First-principles data

Crystal; System; Method; Remark; Result
amorphous Si2N2O with 1.7 NH2, 3.4 OH and 3.4 NH per nm²; reaction O-H* + GeCl4 → O-GeCl3* + HCl, 1.18 nm² cell; optB88-vdW//r²SCAN+rVV10; "r2SCAN+rVV10 missed its lab check on barriers; includes a surface proton's move; its edge-sharing tetrahedra may be unusually reactive; one patch of a glass that a learned potential made; the slab has a lower form"; activation barrier (from the adsorbed state) 0.75 eV
methylated amorphous SiO2 (a model of SiOCH), with 2.8 Si-CH3 and 1.4 OH per nm²; reaction O-H* + HfI4 → O-HfI3* + HI, 1.45 nm² cell; r²SCAN+rVV10; "this method missed its lab check on barriers; one patch of a glass that a learned potential made; the slab may have a lower form"; "activation barrier (from the adsorbed state) 0.55 eV; transition-state energy (relative to the separated reactants) -0.37 eV"
Si(100)-(2×1):Cl with one Cl on each dimer atom; etch step (*Si)2(*SiCl)Si• + HBr(g) → (*Si)2(*SiCl)SiBr + H(g) (the dangling bond taking Br from HBr), 1.18 nm² cell; rev-vdW-DF2//r²SCAN+rVV10; "r2SCAN+rVV10 missed its lab check on barriers; semilocal DFT tends to lower or remove radicals' barriers"; "activation barrier (from the adsorbed state) 0.65 eV; transition-state energy (relative to the separated reactants) 0.38 eV; reverse barrier (from the adsorbed products) 0.01 eV; overall barrier (largest rise from any state to a later one, desorption included) 0.72 eV"
amorphous Al2O3 with 7.2 OH per nm²; reaction FC6H4NH2 → C6H5FN* + H* (by N-H scission), 1.11 nm² cell; rev-vdW-DF2//r²SCAN+rVV10; "r2SCAN+rVV10 missed its lab check on barriers; one patch of a glass that a learned potential made; the slab has a lower form"; "activation barrier (from the adsorbed state) 1.13 eV; transition-state energy (relative to the separated reactants) -0.17 eV"
a-HfO₂ (6.7 OH/nm²); "reaction O-H* + Hf(OtBu)4 → O-Hf(OtBu)3* + tBuOH (Hf(OtBu)4 = tetrakis(tert-butoxo)hafnium) at a full inhibitor layer of butylphosphonic acid (bound by BuPO3H2 + OH* → PC4H10O3* + H2O; 3.3 per nm²), 1.19 nm² cell"; HSE06-D3(BJ)//r²SCAN+rVV10; "not checked against measurements; crowded by its periodic images; from a constrained structure, not a true saddle; one patch of a glass that a learned potential made; other bonds change too"; activation barrier (from the adsorbed state) 7.38 eV
H-terminated Si₀.₅Ge₀.₅(001)-(2×1), pseudomorphically strained to Si (−2.0%); reaction SiCl2(g) + H* → SiHCl2* (insertion in a surface bond) at a surface Si atom, 2.36 nm² cell; RPBE//r²SCAN+rVV10; "not checked against measurements; one random arrangement of the alloy"; "activation barrier (from the adsorbed state) 0.45 eV; transition-state energy (relative to the separated reactants) 0.73 eV; reverse barrier 1.91 eV; overall barrier (largest rise from any state to a later one) 0.73 eV"
bare TiN(100); reaction RuO4 → RuO3* + O* (dissociative adsorption), 1.16 nm² cell; r²SCAN+rVV10; "this method missed its lab check on barriers; a higher saddle may lie on the way; other bonds change too; the saddle covers only a later part of the step"; "activation barrier (from the start of the path) 1.77 eV; transition-state energy (relative to the separated reactants) -6.98 eV; reverse barrier 0.82 eV"
Ru(0001) with 1 ML of H in fcc hollow sites; reaction MoCl5 → MoCl4* + Cl*, 1.01 nm² cell; RPBE//r²SCAN+rVV10; "r2SCAN+rVV10 missed its lab check on barriers; crowded by its periodic images; the adsorbed molecule is an ion"; activation barrier (from the adsorbed state) 0.82 eV
H-terminated Ge(100)-(2×1) (one H per dimer atom); "etch step F2(g) → F (on a further Ge) + F (on the site's own Ge), with none of the surface's bonds parted (the first reaction of F2 near the Ge-Ge back bond of (*Ge)2GeF2; once the site has reacted with 1 HF), 1.28 nm² cell"; r²SCAN+rVV10; "this method missed its lab check on barriers; another bond may react more easily; no saddle was found"; activation barrier (from the start of the path) 0.00 eV
amorphous Si₃N₄, surface groups: 4.3 NH₂/nm² + 4.3 NH/nm²; reaction NH2* + MeSH → SMe* + NH3 (MeSH = methanethiol), 1.16 nm² cell; optB88-vdW//r²SCAN+rVV10; "r2SCAN+rVV10 missed its lab check on barriers; its edge-sharing tetrahedra may be unusually reactive; one patch of a glass that a learned potential made; the slab has a lower form"; "activation barrier (from the adsorbed state) 1.09 eV; transition-state energy (relative to the separated reactants) 0.42 eV"
amorphous TiO2 with 4.1 OH per nm²; reaction Ru(acac)3 → Ru(acac)2* + acac* (Ru(acac)3 = tris(acetylacetonato)ruthenium), 1.46 nm² cell; r²SCAN+rVV10; "this method missed its lab check on barriers; a lower, reacted state exists; one patch of a glass that a learned potential made"; activation barrier (from the adsorbed state) 1.45 eV
bare molybdenum(110); reaction SiMe3(NMe2) → SiC4H12N* + CH3* (SiMe3(NMe2) = (dimethylamino)trimethylsilane), 1.12 nm² cell; rev-vdW-DF2//r²SCAN+rVV10; r2SCAN+rVV10 missed its lab check on barriers; "activation barrier (from the adsorbed state) 0.50 eV; transition-state energy (relative to the separated reactants) -0.60 eV"
bare GaAs(001)-β2(2×4); reaction H2(g) → H* + H* (dissociative adsorption) at the two atoms of one dimer (bare As and bare As), the dimer is a top one, 2.55 nm² cell; ωB97M-V//r²SCAN+rVV10; r2SCAN+rVV10 missed its lab check on barriers; "activation barrier (from the adsorbed state) 3.08 eV; transition-state energy (relative to the separated reactants) 2.97 eV; reverse barrier 1.98 eV; overall barrier (largest rise from any state to a later one) 3.08 eV"
hydrogenated amorphous silicon carbonitride (SiCN:H) with 39% H (modelled as Si36N22C28H54); reaction Si-C + CH3OH → Si-OCH3 + H-C of one molecule with one Si-C bond, at the bond with the lowest transition state found; r²SCAN+rVV10; "barely checked against measurements; the glass is a bond-switching model; probably about 0.2 eV too low, to judge by coupled cluster on molecules"; activation barrier (from the molecule's lowest state beside the bond) 0.93 eV
H-passivated Si(001)-2×1, except at the reaction site, with a single Sb atom in the closest non-bonded top-layer site of the same type; reaction SiHCl3(g) → SiHCl2* + Cl* (dissociative adsorption) at the two atoms of one dimer (bare Si and bare Si), no H on Sb, 2.36 nm² cell; HSE06-D3(BJ)//r²SCAN+rVV10; r2SCAN+rVV10 missed its lab check on barriers; "activation barrier (from the adsorbed state) 0.13 eV; transition-state energy (relative to the separated reactants) -0.42 eV; reverse barrier 2.24 eV; overall barrier (largest rise from any state to a later one) 0.13 eV"
H-passivated 4H-SiC(0001) surface with bilayer steps; reaction CH3(g) + H* → CH4(g) (abstraction by a radical) at a surface C atom at a step's edge, 2.62 nm² cell; rev-vdW-DF2//r²SCAN+rVV10; r2SCAN+rVV10 missed its lab check on barriers; "activation barrier (from the adsorbed state) 0.31 eV; transition-state energy (relative to the separated reactants) 0.14 eV; reverse barrier (from the adsorbed products) 0.65 eV; overall barrier (largest rise from any state to a later one, desorption included) 0.31 eV"